DFT results

monoclinic Pb3(AsO4)2 (#14), temperature: 300; Boltzmann equation in r2SCAN; mean width of the phonons, as a share of their frequency, at 300 K by the Boltzmann equation in r2SCAN 10.60 %
rhombohedral ZnThN2 (#166), temperature: 300; Boltzmann equation in r2SCAN; mean width of the phonons, as a share of their frequency, at 300 K by the Boltzmann equation in r2SCAN 1.54 %; share of the lattice thermal conductivity that is tunnelling between modes at 300 K by the Boltzmann equation in r2SCAN 0.52 %
LaBO3 (Cc), temperature: 300; Boltzmann equation in r2SCAN; mean width of the phonons, as a share of their frequency, at 300 K by the Boltzmann equation in r2SCAN 26.40 %
Ag3Ge2Si3P6 (I-43m), temperature: 300; Boltzmann equation in r2SCAN; mean width of the phonons, as a share of their frequency, at 300 K by the Boltzmann equation in r2SCAN 4.61 %
KCaVO4 (Pna21), temperature: 300; Boltzmann equation in r2SCAN; mean width of the phonons, as a share of their frequency, at 300 K by the Boltzmann equation in r2SCAN 14.66 %
Tl2MnTeO6 (P-31c), temperature: 300; Boltzmann equation in r2SCAN+rVV10; mean width of the phonons, as a share of their frequency, at 300 K by the Boltzmann equation in r2SCAN 1.47 %; share of the lattice thermal conductivity that is tunnelling between modes at 300 K by the Boltzmann equation in r2SCAN 5.67 %
orthorhombic Ca2Mg(CO3)3 (#19), temperature: 300; Boltzmann equation in r2SCAN; mean width of the phonons, as a share of their frequency, at 300 K by the Boltzmann equation in r2SCAN 8.60 %
orthorhombic LiGa6Si (#74); Boltzmann equation in r2SCAN+rVV10; mean width of the phonons, as a share of their frequency, at 300 K by the Boltzmann equation in r2SCAN 9.93 %
rhombohedral NiPdO3 (#148), temperature: 300; Boltzmann equation in r2SCAN; mean width of the phonons, as a share of their frequency, at 300 K by the Boltzmann equation in r2SCAN 0.75 %; share of the lattice thermal conductivity that is tunnelling between modes at 300 K by the Boltzmann equation in r2SCAN 0.75 %
tetragonal ZrTiRu4Sn2 (#123), temperature: 300; Boltzmann equation in r2SCAN; mean width of the phonons, as a share of their frequency, at 300 K by the Boltzmann equation in r2SCAN 0.30 %; share of the lattice thermal conductivity that is tunnelling between modes at 300 K by the Boltzmann equation in r2SCAN 1.00 %
orthorhombic Tl2BaSnTe4 (#62); Boltzmann equation in r2SCAN+rVV10; mean width of the phonons, as a share of their frequency, at 300 K by the Boltzmann equation in r2SCAN 27.18 %
rhombohedral TmCuO2 (#166), temperature: 300; Boltzmann equation in r2SCAN; mean width of the phonons, as a share of their frequency, at 300 K by the Boltzmann equation in r2SCAN 1.44 %; share of the lattice thermal conductivity that is tunnelling between modes at 300 K by the Boltzmann equation in r2SCAN 0.48 %